Calculated properties

At the r²SCAN+D4 level, BiLiS2 (space group R-3m, #166) shows a volume of 21 Å³ per atom.